First-principles data

compound & space group & system & functional & remark & result \\
\hline
tetragonal Sn3Se2Te & I4/mmm & - & PBE & without LO-TO splitting & top optical phonon 103 cm-1 \\
monoclinic HfTiV2O8 & Pm & +2.4% biaxial strain in the (010) plane & r2SCAN & - & largest spin moment on one atom 0.974 μB \\